Within PBEsol, a (11-20) film of AuAg (about 9 Å thick ({110} on the underlying cubic axes), with Mg for the outermost Ag) is found to have a mean distance to the nearest neighbour of 2.778 Å, a height between the outermost atoms of 7.194 Å and a distance from a replaced site to the nearest atom of the rest of the film of 2.792 Å.

A Nb-for-Sn substitution (Nb$_{\mathrm{Sn}}$) (next to 6 Se) in ordered SnS$_{0.5}$Se$_{1.5}$ (P3m1, trigonal) (1 of 8 replaced) was studied in PBE+D3(BJ), where its lattice constant a equals 3.792 Å, its lattice constant c equals 11.73 Å, its mean distance from the doped site to its 6 nearest neighbours equals 2.610 Å and its change in volume per atom equals -1.897 %.